amorphous 4:1:1 indium-gallium-zinc oxide, Ga atom (bonded to 5 O; 3.59 Å from the defect) at an O vacancy with one H 3.6 Å away (charge -1; as H on metal; the missing O was bonded to 2 In, 1 Ga and 1 Zn; the metals nearest to the vacant site are Zn at 1.8 Å, In at 1.8 Å, Zn at 2.5 Å, In at 2.7 Å and In at 3.5 Å) by r2SCAN (remark: not checked against measurements; a learned potential made the glass; it may ionize in a larger cell; metals trap two of the electrons, and in HSE06 such forms are almost never as stable as charge +1; without the cell's charged background, about 0.2 eV higher per unit of positive charge; with the core hole its sign may differ) -> initial-state Ga 1s core-level binding energy shift relative to the Ga average in the defect-free film 0.01 eV, ΔEB(Ga 1s, initial state) with respect to the same site in the defect-free cell 0.06 eV
Ga2O3 in the amorphous state, Ga atom (bonded to 4 O; 3.67 Å from the defect) at an O vacancy with one H 2.4 Å away (charge -1; as H on metal; the missing O was bonded to 4 Ga; the metals nearest to the vacant site are Ga at 1.2 Å, Ga at 1.5 Å, Ga at 3.2 Å, Ga at 3.4 Å and Ga at 3.4 Å) by r2SCAN (remark: not checked against measurements; a learned potential made the glass; metals trap two of the electrons; without the cell's charged background, about 0.2 eV higher per unit of positive charge; with the core hole its sign may differ) -> initial-state Ga 1s core-level binding energy shift relative to the Ga average in the defect-free film -0.22 eV, ΔEB(Ga 1s, initial state) with respect to the same site in the defect-free cell -0.04 eV
indium gallium oxide (amorphous, 1 In per 5 Ga), Ga atom (bonded to 4 O; 3.91 Å from the defect) at an O vacancy (charge 0; the missing O was bonded to 3 Ga; nearest metals Ga at 1.9 Å, Ga at 2.2 Å, Ga at 2.4 Å, Ga at 2.6 Å and Ga at 3.9 Å) by r2SCAN (remark: not checked against measurements; a learned potential made the glass; with the core hole its sign may differ) -> initial-state Ga 1s core-level binding energy shift relative to the Ga average in the defect-free film -0.22 eV, ΔEB(Ga 1s, initial state) with respect to the same site in the defect-free cell 0.00 eV
amorphous In-Ga oxide (In:Ga = 1:2), Ga atom (neighbours O at 1.87, 1.88, 1.92, 1.97 and 2.06 Å; nearest metal Ga at 2.87 Å; 2.35 Å from the defect) at interstitial H (charge +1; as a hydroxyl; nearest metals Ga at 2.3 Å, Ga at 2.4 Å, In at 2.8 Å, Ga at 3.0 Å and Ga at 3.0 Å) by r2SCAN (remark: not checked against measurements; a learned potential made the glass; without the cell's charged background, about 0.2 eV higher per unit of positive charge; with the core hole its sign may differ) -> initial-state Ga 1s core-level binding energy shift relative to the Ga average in the defect-free film 0.33 eV, ΔEB(Ga 1s, initial state) with respect to the same site in the defect-free cell 0.46 eV
indium gallium oxide (amorphous, 1 In per 1 Ga), Ga atom (bonded to 4 O; to 5 O without the defect; 3.31 Å from the defect) at an O vacancy with one H 2.1 Å away (charge -1; as H on metal; the missing O was bonded to 3 Ga; the metals nearest to the vacant site are Ga at 1.7 Å, In at 1.7 Å, Ga at 2.7 Å, Ga at 3.3 Å and Ga at 3.4 Å) by r2SCAN (remark: not checked against measurements; a learned potential made the glass; metals trap two of the electrons, and in HSE06 such forms are almost never as stable as charge +1; includes a lasting rearrangement of the glass; without the cell's charged background, about 0.2 eV higher per unit of positive charge; with the core hole its sign may differ) -> initial-state Ga 1s core-level binding energy shift relative to the Ga average in the defect-free film 0.21 eV, ΔEB(Ga 1s, initial state) with respect to the same site in the defect-free cell 0.23 eV
amorphous Ga-Zn oxide (Ga:Zn = 5:1), Ga atom (bonded to 4 O; 3.94 Å from the defect) at an O vacancy (charge +2; the missing O was bonded to 3 Ga; nearest metals Ga at 1.6 Å, Ga at 2.2 Å, Ga at 2.6 Å, Ga at 3.3 Å and Ga at 3.4 Å) by r2SCAN (remark: not checked against measurements; a learned potential made the glass; includes a lasting rearrangement of the glass; without the cell's charged background, about 0.2 eV higher per unit of positive charge; with the core hole its sign may differ) -> initial-state Ga 1s core-level binding energy shift relative to the Ga average in the defect-free film -0.07 eV, ΔEB(Ga 1s, initial state) with respect to the same site in the defect-free cell -0.31 eV
gallium zinc oxide (amorphous, 1 Ga per 2 Zn), Ga atom (bonded to 4 O; 3.21 Å from the defect) at an O vacancy (charge +2; the missing O was bonded to 1 Ga and 2 Zn; nearest metals Zn at 2.0 Å, Ga at 2.0 Å, Zn at 2.2 Å, Ga at 3.2 Å and Zn at 3.2 Å) by r2SCAN (remark: not checked against measurements; a learned potential made the glass; includes a lasting rearrangement of the glass; without the cell's charged background, about 0.2 eV higher per unit of positive charge; with the core hole its sign may differ) -> initial-state Ga 1s core-level binding energy shift relative to the Ga average in the defect-free film 0.01 eV, ΔEB(Ga 1s, initial state) with respect to the same site in the defect-free cell 0.21 eV
amorphous 3:1:2 indium-gallium-zinc oxide, Ga atom (bonded to 4 O; 2.35 Å from the defect) at two interstitial H from a split H2 (charge 0; as one H on metal and a hydroxyl; the metals nearest to either H are Zn at 1.6 Å, Zn at 1.9 Å, Ga at 2.3 Å, Zn at 2.5 Å and In at 2.7 Å) by r2SCAN (remark: not checked against measurements; a learned potential made the glass; includes a lasting rearrangement of the glass; with the core hole its sign may differ) -> initial-state Ga 1s core-level binding energy shift relative to the Ga average in the defect-free film 0.59 eV, ΔEB(Ga 1s, initial state) with respect to the same site in the defect-free cell 0.55 eV
gallium zinc oxide (amorphous, 1 Ga per 1 Zn), Ga atom (bonded to 4 O; 3.80 Å from the defect) at an O vacancy holding two H (charge 0; as two H on metals; the missing O was bonded to 2 Ga and 1 Zn; nearest metals Ga at 1.8 Å, Ga at 1.9 Å, Zn at 2.4 Å, Zn at 2.6 Å and Ga at 3.4 Å) by r2SCAN (remark: not checked against measurements; a learned potential made the glass; includes a lasting rearrangement of the glass; with the core hole its sign may differ) -> initial-state Ga 1s core-level binding energy shift relative to the Ga average in the defect-free film -0.07 eV, ΔEB(Ga 1s, initial state) with respect to the same site in the defect-free cell -0.03 eV
gallium zinc oxide (amorphous, 2 Ga per 1 Zn), Ga atom (bonded to 4 O; 2.90 Å from the defect) at interstitial H (charge +1; as a hydroxyl; nearest metals Zn at 2.4 Å, Ga at 2.5 Å, Ga at 2.8 Å, Ga at 2.8 Å and Ga at 2.9 Å) by r2SCAN (remark: not checked against measurements; a learned potential made the glass; includes a lasting rearrangement of the glass; without the cell's charged background, about 0.2 eV higher per unit of positive charge; with the core hole its sign may differ) -> initial-state Ga 1s core-level binding energy shift relative to the Ga average in the defect-free film 0.49 eV, ΔEB(Ga 1s, initial state) with respect to the same site in the defect-free cell 0.18 eV
amorphous 2:3:1 indium-gallium-zinc oxide, Ga atom (bonded to 4 O; 3.81 Å from the defect) at interstitial H (charge +1; as a hydroxyl; nearest metals Ga at 2.4 Å, In at 2.5 Å, Ga at 2.5 Å, Ga at 2.8 Å and Ga at 3.0 Å) by r2SCAN (remark: not checked against measurements; a learned potential made the glass; includes a lasting rearrangement of the glass; without the cell's charged background, about 0.2 eV higher per unit of positive charge; with the core hole its sign may differ) -> initial-state Ga 1s core-level binding energy shift relative to the Ga average in the defect-free film -0.32 eV, ΔEB(Ga 1s, initial state) with respect to the same site in the defect-free cell -0.08 eV
amorphous InGaZnO4, Ga atom (bonded to 4 O; 3.53 Å from the defect) at an O vacancy with one H 2.4 Å away (charge -1; as H on metal; the missing O was bonded to 3 In and 1 Ga; the metals nearest to the vacant site are Ga at 1.4 Å, In at 1.9 Å, In at 2.1 Å, In at 2.5 Å and Ga at 3.4 Å) by r2SCAN (remark: not checked against measurements; a learned potential made the glass; it may ionize in a larger cell; metals trap two of the electrons, and in HSE06 such forms are almost never as stable as charge +1; without the cell's charged background, about 0.2 eV higher per unit of positive charge; with the core hole its sign may differ) -> initial-state Ga 1s core-level binding energy shift relative to the Ga average in the defect-free film 0.05 eV, ΔEB(Ga 1s, initial state) with respect to the same site in the defect-free cell 0.01 eV
amorphous 3:1:1 indium-gallium-zinc oxide, Ga atom (bonded to 5 O; 2.69 Å from the defect) at interstitial H (charge +1; as a hydroxyl; nearest metals In at 2.6 Å, Ga at 2.7 Å, In at 2.7 Å, In at 2.8 Å and In at 2.8 Å) by r2SCAN (remark: not checked against measurements; a learned potential made the glass; without the cell's charged background, about 0.2 eV higher per unit of positive charge; with the core hole its sign may differ) -> initial-state Ga 1s core-level binding energy shift relative to the Ga average in the defect-free film 0.22 eV, ΔEB(Ga 1s, initial state) with respect to the same site in the defect-free cell 0.06 eV
amorphous 2:1:1 indium-gallium-zinc oxide, Ga atom (neighbours O at 1.82, 1.83 and 1.93 Å; H at 1.57 Å; nearest metal In at 3.13 Å; 1.57 Å from the defect) at an O vacancy holding one H (charge -1; as H on metal; the missing O was bonded to 1 In and 2 Ga; nearest metals Ga at 1.9 Å, Ga at 2.0 Å, In at 2.3 Å, In at 3.0 Å and Zn at 3.5 Å) by r2SCAN (remark: not checked against measurements; a learned potential made the glass; it may ionize in a larger cell; metals trap two of the electrons, and in HSE06 such forms are almost never as stable as charge +1; without the cell's charged background, about 0.2 eV higher per unit of positive charge; with the core hole its sign may differ) -> initial-state Ga 1s core-level binding energy shift relative to the Ga average in the defect-free film -0.01 eV, ΔEB(Ga 1s, initial state) with respect to the same site in the defect-free cell 0.19 eV
amorphous 1:2:1 indium-gallium-zinc oxide, Ga atom (bonded to 4 O; 2.96 Å from the defect) at interstitial H (charge -1; as a hydroxyl; nearest metals Ga at 2.4 Å, Ga at 2.4 Å, In at 2.8 Å, Ga at 2.9 Å and Ga at 3.0 Å) by r2SCAN (remark: not checked against measurements; a learned potential made the glass; it may ionize in a larger cell; metals trap two of the electrons, and in HSE06 such forms are almost never as stable as charge +1; includes a lasting rearrangement of the glass; without the cell's charged background, about 0.2 eV higher per unit of positive charge; with the core hole its sign may differ) -> initial-state Ga 1s core-level binding energy shift relative to the Ga average in the defect-free film 0.21 eV, ΔEB(Ga 1s, initial state) with respect to the same site in the defect-free cell -0.01 eV
amorphous 1:3:6 indium-gallium-zinc oxide, Ga atom (bonded to 4 O; 3.57 Å from the defect) at interstitial H (charge -1; as H on metal; nearest metals In at 1.8 Å, Zn at 1.9 Å, Zn at 2.5 Å, Zn at 3.0 Å and Zn at 3.0 Å) by r2SCAN (remark: not checked against measurements; a learned potential made the glass; usually not the lowest form at this charge; without the cell's charged background, about 0.2 eV higher per unit of positive charge; with the core hole its sign may differ) -> initial-state Ga 1s core-level binding energy shift relative to the Ga average in the defect-free film -0.08 eV, ΔEB(Ga 1s, initial state) with respect to the same site in the defect-free cell -0.11 eV
amorphous 1:3:2 indium-gallium-zinc oxide, Ga atom (bonded to 4 O; 3.35 Å from the defect) (the higher in shift of 2 such) at interstitial H (charge -1; as H on metal; nearest metals Ga at 1.8 Å, In at 1.9 Å, Ga at 3.1 Å, Ga at 3.3 Å and Ga at 3.3 Å) by r2SCAN (remark: not checked against measurements; a learned potential made the glass; usually not the lowest form at this charge; includes a lasting rearrangement of the glass; without the cell's charged background, about 0.2 eV higher per unit of positive charge; with the core hole its sign may differ) -> initial-state Ga 1s core-level binding energy shift relative to the Ga average in the defect-free film 0.21 eV, ΔEB(Ga 1s, initial state) with respect to the same site in the defect-free cell -0.06 eV
amorphous 3:2:1 indium-gallium-zinc oxide, Ga atom (neighbours O at 1.84, 1.90, 1.93 and 1.95 Å; H at 1.69 Å; nearest metal Zn at 2.93 Å; 1.69 Å from the defect) at an O vacancy with one H 6.8 Å away (charge +1; as H on metal; the missing O was bonded to 2 In, 1 Ga and 1 Zn; the metals nearest to the vacant site are Zn at 1.9 Å, In at 1.9 Å, Ga at 2.3 Å, In at 2.5 Å and In at 3.4 Å) by r2SCAN (remark: not checked against measurements; a learned potential made the glass; includes a lasting rearrangement of the glass; without the cell's charged background, about 0.2 eV higher per unit of positive charge; with the core hole its sign may differ) -> initial-state Ga 1s core-level binding energy shift relative to the Ga average in the defect-free film -0.26 eV, ΔEB(Ga 1s, initial state) with respect to the same site in the defect-free cell 0.22 eV